LDA predicts that ZrSnSe4 [P2/m] has a lowest optical phonon at the zone centre (negative if imaginary) of 37.79 cm⁻¹.
PBE predicts that the (11-20) face of Ga2AlN3 [P3m1] (thickness t = 9.5 Å) has an electron affinity of 3.93 eV.
WC predicts that In3Sr [P63/mmc] (remark: doubtful) has a density of states within about 0.2 eV of the Fermi level of 0.486 states/eV per atom.
PBEsol predicts that MgZn4S5 [I-4] has a lowest optical phonon at the zone centre (negative if imaginary) of 93.32 cm⁻¹, a mean electronic relative permittivity of 5.607, a long-wavelength refractive index (mean over directions) of 2.368 and a birefringence (extraordinary less ordinary index) of -0.001.
PET-OMat-S (machine-learned potential) gives ScCoTeSe [P3m1] an energy of formation of -0.76 eV/atom.
PBEsol predicts that the (11-20) face of HfNbCN [P3m1] (thickness t = 9.3 Å) has a mean distance to the nearest neighbour of 2.138 Å, a distance between the film's outermost nuclei of 7.765 Å and a shortest distance between two atoms of 2.030 Å.
PBEsol gives Nb4AsP3 [Pmm2] a density of states within about 0.4 eV of the Fermi level of 0.263 states/eV per atom.
PBE predicts that the (001) surface of Ni3Ga4 [C2/m] (9.3 Å film) has a work function of 4.37 eV.